First-principles data

harmonic transition-state theory on RPBE//rev-vdW-DF2 predicts that the reaction SiH4* → SiH3* + H* on Si-terminated MnP-type RhSi(011) (axes b < a < c) precovered with 4.4 CH2CHCH2 per nm² (slab cell with a surface area of 1.58 nm²) (remark: the saddle has no imaginary mode on a rigid slab; the saddle is mainly another motion than the bond's breaking) has a log10 of the forward rate constant in s⁻¹ (200 °C) of -5.5, a log10 of the forward rate constant in s⁻¹ (300 °C) of -2.7, a log10 of the forward rate constant in s⁻¹ (400 °C) of -0.8, a log10 of the backward rate constant in s⁻¹ (300 °C, per site at unit coverages) of -0.3 and a log10 of the reaction probability per collision from the gas (300 °C, if the layer doesn't block it) of -17.6.
PBEsol + defect scattering theory predicts that interstitial C next to a vacancy of Ru in Ru2Al3 in I4/mmm (remark: not checked against measurements; only metastable, as the same atoms are lower as a pair) has a residual resistivity in the dilute limit (averaged over directions) of 69.4 μΩ cm per at.%.
transition-state theory on RPBE//r2SCAN+rVV10 gives the ligand transfer F* + NbCl5 → Cl* + NbFCl4, which hands Cl to a top Si atom (originally bonded to 3 O and 1 F) on non-crystalline SiO2 with 4.1 F atoms per square nanometre (1.45 nm² slab cell) (remark: r2SCAN+rVV10 missed its lab check on barriers; one patch of a glass that a learned potential made; the surface is metastable, as it has a lower form) a log10 of the rate of crossing the barrier in s⁻¹ (from the gas at 1 Torr, per free site, 150 °C) of -19.7, a log10 of the rate of crossing the barrier in s⁻¹ (from the gas at 1 Torr, per free site, 250 °C) of -15.9 and a log10 of the rate of crossing the barrier in s⁻¹ (from the gas at 1 Torr, per free site, 350 °C) of -13.4.
r²SCAN gives an O atom (bonded to 2 Ga and 2 Zn; to 2 Ga and 1 Zn without the defect; 2.77 Å from the defect) at an O vacancy holding one H (charge -1; as H on metal; the missing O was bonded to 2 Ga and 1 Zn; nearest metals Ga at 1.7 Å, Zn at 2.0 Å, Ga at 2.5 Å, Zn at 3.0 Å and Ga at 3.1 Å) in a-Ga-Zn-O (cation ratio Ga:Zn = 2:1) (remark: such values missed their lab check; a learned potential made the glass; metals trap two of the electrons) a quadrupole coupling C_Q of ¹⁷O of 3.59 MHz and a field-gradient asymmetry η of 0.06.
rev-vdW-DF2//r2SCAN+rVV10 gives AsH3 adsorbed on H-terminated Si(110), with one H on each top Si atom (undissociated, 0.80 molecules/nm²) (remark: not checked against measurements) an adsorption energy (negative if bound) of -0.15 eV.
LAK on r2SCAN geometries predicts that an O atom (bonded to 2 In and 2 Zn; 2.88 Å from the defect) at an O vacancy holding two H (charge 0; as two H on metals; the missing O was bonded to 3 In and 1 Zn; nearest metals Zn at 2.3 Å, In at 2.3 Å, In at 2.4 Å, In at 2.5 Å and In at 3.0 Å) in amorphous oxide with a metal composition of In:Ga:Zn = 1:3:6 (remark: such values missed their lab check; a learned potential made the glass; the sign means little, as η is near 1) has a quadrupole coupling C_Q of ¹⁷O of -1.94 MHz.
r²SCAN predicts that a Zn atom (bonded to 4 O; 3.98 Å from the defect) at interstitial H (charge -1; as a hydroxyl; nearest metals Zn at 2.2 Å, In at 2.4 Å, In at 2.5 Å, In at 2.7 Å and In at 3.1 Å) in amorphous In-Zn oxide (In:Zn = 5:1) (remark: not checked against measurements; a learned potential made the glass; the structure isn't a minimum in HSE06; it may ionize in a larger cell; metals trap two of the electrons, and in HSE06 such forms are almost never as stable as charge +1; includes a lasting rearrangement of the glass; without the cell's charged background, about 0.2 eV higher per unit of positive charge; with the core hole its sign may differ) has an initial-state Zn 1s binding-energy shift (relative to its element's mean in the defect-free film) of 0.06 eV and an initial-state Zn 1s binding-energy shift (relative to the same atom without the defect) of -0.03 eV.
HSE06 on r2SCAN+rVV10 geometries gives 2H-phase MoSe2 (P63/mmc) with 4.17% Ti-for-Mo substitution (dopant concentration 6.7×10²⁰ cm⁻³) (layered bulk, periodic dopants (q = 0), undoped r2SCAN+rVV10 cell, w/o SOC) (remark: not checked against measurements; its carriers are neither clearly free nor bound) a shift on doping of the lowest level into which the conduction band edge splits of 0.006 eV, a spectral weight of the lowest level into which the conduction band edge splits of 46 %, a shift on doping of the second-lowest level into which the conduction band edge splits of 0.084 eV and a spectral weight of the second-lowest level into which the conduction band edge splits of 44 %.
HSE predicts that the Ca_Zr–Ta_Zr center in monoclinic ZrO2 in P2_1/c (charge 0, spin 1/2, about C1 symmetry, nucleus: O with 3 Zr at 2.04 to 2.18 Å, 2.8 Å from the atom with the most spin) (remark: this charge is never the stable one) has an isotropic ¹⁷O hyperfine coupling a of -7.00 MHz, an axial ¹⁷O hyperfine coupling b (A∥ = a + 2b) of -7.26 MHz, a quadrupole coupling eQVzz/h of ¹⁷O of -1.05 MHz, a field-gradient asymmetry η of 0.48, a net spin on the atom (in its Voronoi cell) of 0.041 electrons and a net s spin on the atom (in its PAW sphere) of 0.001 electrons.
rev-vdW-DF2 gives the reaction TaF5* + Si* → TaF4* + SiF* on Si-terminated TaSi2(10-12) precovered with 11.8 Si per nm² (1.53 nm² cell) (remark: the barrier may be too low, as DFT didn't follow the whole path; DFT didn't follow the whole path) a Ta-F distance in the transition state (breaking bond) of 2.64 Å, a F-Si distance in the transition state (forming bond) of 1.70 Å, a magnitude of the transition state's imaginary frequency (rigid slab) of 40 cm-1, a net Bader charge on the adsorbate in the transition state of 0.08 e and a zero-point correction to the forward barrier of -0.01 eV.
r2SCAN+rVV10 predicts that the reaction O-H* + SiH3Me → O-SiH2Me* + H2 (first ligand exchange) on hydroxylated α-Al2O3(0001) with 15.3 bridging OH per nm² (A_cell = 1.37 nm²) (remark: this method missed its lab check on barriers; a higher saddle may lie on the way) has an activation barrier (from the adsorbed state) of 1.30 eV, a transition-state energy (relative to the separated reactants) of 0.92 eV, a reverse barrier (from the adsorbed products) of 1.82 eV and an overall barrier (largest rise from any state to a later one, desorption included) of 1.30 eV.
PBEsol (partly with r2SCAN force constants) + T-matrix gives the point defect Pd_C in C in Fd-3m (-1 charge state with 3 unpaired e⁻) (remark: not checked against measurements; leaves out scattering by the defect's spin or reorientation; from a small supercell, whose images affect the defect strongly) a lowest resonant phonon-scattering frequency (sharp or broad, from the scattering phase shifts) of 5.5 THz.
PBEsol on HSE06 geometries predicts that the Ge_Si–Hf_Si center in beta-Si3N4 in P6_3/m (charge -1, spin 1/2, about C1 symmetry, nucleus: Si with 4 N at 1.72 to 1.74 Å, 4.61 Å from the atom with the most spin) (remark: this charge is never the stable one; the isotropic part lacks core polarization) has an isotropic ²⁹Si hyperfine coupling a of -74.2 MHz and an axial ²⁹Si hyperfine coupling b (A∥ = a + 2b) of -3.69 MHz.
PBEsol ΔSCF on r2SCAN+rVV10 geometries gives a C atom (in CO; bonded to O, and to 3 Ti of the surface) of the adsorbed product of the step CoCp(CO)2 → Co(C5H5)(CO)* + CO* on adsorbate-free Ti (0001) facet (surface coverage 0.84 nm⁻²) (remark: not checked against measurements; the product may have lower forms) a core-level C 1s binding-energy shift (relative to C bonded to O and Co in gaseous CoCp(CO)2, after adding the adsorbate-free surface's work function) of -4.49 eV.
ωB97X-D3(BJ) gives gaseous AsH2(NiPr2)⁺ (doublet, cation of: (diisopropylamino)arsine) (remark: the ion is at best metastable) a As-H distance (center to ligand) of 1.512 Å, a As-N distance of 1.884 Å, a H-As-H angle of 95 degrees and a H-As-N angle of 95 degrees.
harmonic transition-state theory on r2SCAN+rVV10//rev-vdW-DF2 predicts that N2H4* → NH2NH* + H* on Ir(111) at an hfac precoverage of 1.9 nm⁻² (1.61 nm² cell, hfac: hexafluoroacetylacetonate) (remark: the same calculation in rev-vdW-DF2 missed its lab check on clean surfaces' barriers; the barrier may be too high, as the path starts above the reactants' lowest state; any barrier to entering the layer is left out) has a log10 of the reaction probability per collision from the gas (300 °C, if the layer doesn't block it) of 0.0.
HSE predicts that the point defect Zn_Ge in argutite (GeO2) (M_tot = 1 μ_B at q = -1, M_tot = 0 μ_B at q = -2) (remark: such values missed their lab check) has a relaxation energy (charge -1, from the geometry of charge -2) of 0.69 eV, a Huang Rhys factor (charge -1, from the geometry of charge -2) of 9.7, an effective phonon energy (charge -1, along the -1/-2 configuration coordinate) of 59 meV, a relaxation energy (charge -2, from the geometry of charge -1) of 0.74 eV, a Huang Rhys factor (charge -2, from the geometry of charge -1) of 10 and an effective phonon energy (charge -2, along the -1/-2 configuration coordinate) of 63 meV.
r2SCAN+rVV10 gives wurtzite-structure GaN containing 12.5 at.% zinc and 12.5 at.% germanium relative to total cations (unstressed, disorder represented by a single Ga36Zn6Ge6N48 quasirandom cell) an effective coordination number of Ga of 3.9, a mean bond length of Ga of 1.940 Å, an effective coordination number of Ge of 3.9, a mean bond length of Ge of 1.879 Å, an effective coordination number of Zn of 4.0 and a mean bond length of Zn of 2.011 Å.
HSE gives Sr on Ga's site in luzonite Ga3AlAs4 in P-43m (an ordered alloy) a distance from the Sr atom to its nearest neighbour, As (charge 0) of 2.87 Å, a displacement of the Sr atom from the lattice site (charge 0) of 0.52 Å, a distance from the Sr atom to its nearest neighbour, As (charge -1) of 2.85 Å and a displacement of the Sr atom from the lattice site (charge -1) of 0.56 Å.
harmonic transition-state theory on rev-vdW-DF2 predicts that the reaction H2O* → OH* + H* on Mo(110) precovered with 8.9 Cl per nm² (1.12 nm² cell) (remark: this method missed its lab check on clean surfaces' barriers; the layer rearranges into a higher form than its reference, and a lower one may exist; the barrier may be too high, as the path starts above the reactants' lowest state) has a log10 of the backward rate constant in s⁻¹ (300 °C, per site at unit coverages) of -0.9.
HSE06 ΔSCF on r2SCAN geometries gives the Li_Al–Si_Al center in 2H-AlN (charge -1, atom: Li with 4 N at 2.00 to 2.10 Å, part of the defect) (remark: such values missed their lab check, which had only other elements) a core-level Li 1s binding-energy shift (relative to Li on Al's site at charge -2) of 0.63 eV.
r2SCAN+rVV10 on rev-vdW-DF2 geometries gives an ordered monolayer of the carboxylic acid C8H8O2 (R-COOH → RCOO* + H*, R = benzyl, H* on a surface anion) on bare ZnO(10-10) in the wurtzite structure (surface density 2.98 molecules per nm², 1 in each cell) (remark: not checked against measurements) a reaction energy per molecule (from the uncoated surface and the gas, negative if favourable) of -2.95 eV.
HSE predicts that the point defect Zr_Hf in ferroelectric orthorhombic HfO2 (charge -1, spin 1/2, about C1 symmetry, nucleus: Hf with 7 O at 2.05 to 2.23 Å, 3.39 Å from the atom with the most spin) (remark: the electron may be partly the host's own) has a net spin on the atom (in its Voronoi cell) of 0.029 electrons and a net d spin on the atom (in its PAW sphere) of 0.024 electrons.
r²SCAN gives an O vacancy with added F near the interface of amorphous HfO2 on amorphous Al2O3 (1.9 Å into the amorphous Al2O3 from interface 1) (remark: one site in one model; not checked against measurements) a binding energy (positive if bound) relative to a free F atom (charge +1 before and after) of 7.41 eV and a binding energy (positive if bound) relative to a free F atom (Fermi level at the CBM of amorphous HfO2) of 5.76 eV.